| Crystal | Space group | Case | Theory | Remark | Substitutional energy [eV] |
|---|---|---|---|---|---|
| PdHgRh2O6 | No. 65 | substitutional S on the O site (2-fold site), substituted fraction x = 1/18 | rMS-RPBEl | doubtful: it includes the strain energy of another functional's geometry | 1.2 |
| ZrZn3 | P63/mmc | W substituting for Zr, 1 in 6 | r²SCAN | - | 2.5 |
| vanadium monoselenide (VSe) | No. 194 | substitutional P on the vanadium site, substituted fraction x = 1/18 | r2SCAN-L | not the ground state; doubtful: it includes the strain energy of another functional's geometry | 2.5 |
| Hf3TiAs4 | No. 156 | substitutional Nb on the Ti site, substituted fraction x = 1/4 | r²SCAN | - | 1.0 |